First-principles data

hexagonal CuCo in P-6m2, #187 ((11-20)-plane biaxial strain: -2.4%, cell clamped out of plane) was studied in LDA, where its magnetic moment equals 0.67 μB per atom.